DFT results

amorphous Ga-Zn oxide (Ga:Zn = 1:2), Zn atom (bonded to 4 O; 3.55 Å from the defect) at an O vacancy (charge 0; the missing O was bonded to 1 Ga and 2 Zn; nearest metals Zn at 1.6 Å, Zn at 1.6 Å, Ga at 1.6 Å, Zn at 3.3 Å and Zn at 3.4 Å) by r²SCAN (remark: such values missed their lab check; a learned potential made the glass) => quadrupole coupling C_Q of ⁶⁷Zn -23.4 MHz, field-gradient asymmetry η 0.09
amorphous indium gallium zinc oxide with an atomic ratio of In:Ga:Zn = 4:1:1, Zn atom (bonded to 4 O at 1.90 to 2.05 Å), defect-free, melt-quenched sample 6 by r²SCAN (remark: such values missed their lab check; a learned potential made the glass) => quadrupole coupling C_Q of ⁶⁷Zn -14.6 MHz, field-gradient asymmetry η 0.31